Calculated properties

DFT-r2SCAN predicts that the (100) surface of KGdTe4 (P4/nbm) (10.1 Å film) has a net spin moment of 1.2 μB/atom.

PET-OMAD-S (machine-learned potential) predicts that a Li_Pd center (site 2 of 5) in HfPd12In3 intermetallic (P4/mmm, No. 123) (site fraction 1/24) has a substitution energy E_sub of -0.5 eV.

DFT-PBEsol predicts that a Cr_Ni center in NiTl2OsO6 (nickel thallium osmium oxide) (Fm-3m, No. 225) (site fraction 1/4) (remark: not the ground state; doubtful: the moment doesn't fit the electron count, so bands are partly filled on this k-mesh) has a net spin magnetization integrated over the cell of 7.778 Bohr magnetons and a largest local magnetic moment (spin contribution) of 2.115 Bohr magnetons.

DFT-PBEsol gives Zr4NiAg intermetallic (P4/mcc, No. 124) a V/N of 19 Å3/atom.

DFT-r2SCAN gives a neutral B_i center in Sr3NiAg intermetallic (P-1, No. 2) (calculated in a cell of 30 atoms) a mean density of states in a window of roughly ±0.4 eV centred on EF of 0.756 states/eV per atom.

WC predicts that the (110) surface of CrMnCoSi (F-43m) (4.0 Å film) (remark: doubtful: it includes the strain energy of another functional's geometry) has a surface energy γ of 3.1 J/m².

PBEsol+DMFT gives BaMn2As2O (P4/mmm, No. 123) a highest long-lived on-site d-electron moment in the paramagnetic (PM) phase of 3.673 Bohr magnetons and a max. d-shell μ_inst of 3.835 Bohr magnetons.

SevenNet-l3i5+D3(BJ) (machine-learned potential) gives a 2D sheet of Bi2Sb2STe5 (Cm, No. 8) (2 layers thick) a cleaving energy of 0.4 J/m².

DFT (LDA) predicts that the (110) surface plane of VIr3In2 intermetallic (P4/mmm, No. 123) (thickness t = 4.1 Å) has a work function Φ of 4.6 eV.

mBEEF gives the (110) surface of chalcopyrite GaAlAs2 (I-42d) (14.0 Å film) an ionization energy of 5.6 eV.

r²SCAN+D3(BJ)-ATM predicts that As substituting for Si (4-fold site) in ThRuSi3 (I4mm) (1 in 15) has a mean density of states in a window of roughly ±0.4 eV centred on EF of 0.356 states/eV per atom.

DFT-r2SCAN predicts that Rb2ZrCl4Br2 (C2/m, No. 12) has a lattice constant a of 12.85 Å, a b of 7.326 Å and a lattice parameter c of 7.366 Å.